DFT results

At the transition-state theory on optB88-vdW//r2SCAN+rVV10 level, the reaction [C5H7O2]* + Hf(MeCp)2Me2 → Me* + [C5H7O2]Hf(MeCp)2Me* (Hf(MeCp)2Me2 = dimethylbis(methylcyclopentadienyl)hafnium) at a full inhibitor layer of acetylacetone (enol) (bound by Hacac + OH* → C5H7O2* + H2O; 3.3 per nm²) on OH-terminated amorphous HfO₂ (6.7 OH nm⁻²) (at a gas pressure of 10 Pa, in a 1.19 nm² simulation cell) (remark: not checked against measurements; from a constrained structure, not a true saddle; one patch of a glass that a learned potential made; the final products' energy is unknown; with estimated vibrations) shows a log10 of the net rate per site in s⁻¹, ignoring competing reactions (150 °C) of -27.3, a log10 of the net rate per site in s⁻¹, ignoring competing reactions (250 °C) of -22.7 and a log10 of the net rate per site in s⁻¹, ignoring competing reactions (350 °C) of -19.5.